gaseous NbBr4 / PBE0-D3(BJ) / dipole moment: 0.00 D / HOMO energy: -6.22 eV / calculated HOMO-LUMO gap: 2.40 eV / zero-point energy: 9.0 kJ/mol / standard entropy at 298 K: 412 J/(mol K)
pristine (100) surface of TiN, reaction MoO2Cl2 → MoO2Cl* + Cl* at a full inhibitor layer of acetylacetone (enol) (bound by Hacac → C5H7O2* + ½ H2; 3.4 per nm²), cell footprint 1.78 nm² / rev-vdW-DF2//r²SCAN+rVV10 (remark: not checked against measurements) / transition-state energy (relative to the separated reactants): 0.59 eV / shift of the transition-state energy by the inhibitor (inhibited less uninhibited surface, each at its best site): 3.84 eV / reaction energy (from the separated reactants to the adsorbed products): -0.62 eV
the reaction SiFI2* → SiFI* + I* on Si-terminated Mo3Si(110) / rev-vdW-DF2 (remark: this method missed its lab check) / activation barrier from the adsorbed reactant: 0.22 eV
an isolated pair of neutral Ti and Ge atoms, lowest electronic state found, classical scattering by the repulsive part of the potential, by centre-of-mass energy / scalar-relativistic LDA (remark: not checked against measurements) / momentum-transfer cross section (at 100 eV): 3.64 Å² / momentum-transfer cross section (at 300 eV): 2.20 Å² / momentum-transfer cross section (at 1000 eV): 1.11 Å² / momentum-transfer cross section (at 3000 eV): 0.564 Å²